the InPSb (Sb fraction 0.125)/GaAsSb (Sb fraction 0.6875) heterojunction on a (110) InP0.625Sb0.375 substrate was studied in HSE06 with spin–orbit coupling, where its valence band offset Ev(InP0.875Sb0.125) − Ev(GaAs0.3125Sb0.6875) equals -0.619 eV and its theoretical Eg(InP0.875Sb0.125) equals 0.546 eV. Mg0.125Zn0.875O/Mg0.125Cd0.125Zn0.75O on GaN(10−10) was studied in HSE06 with spin–orbit coupling (remark: this method failed a lab check: barrier for holes), where its valence band offset Ev(Mg0.125Zn0.875O) − Ev(Mg0.125Cd0.125Zn0.75O) equals -0.0581 eV.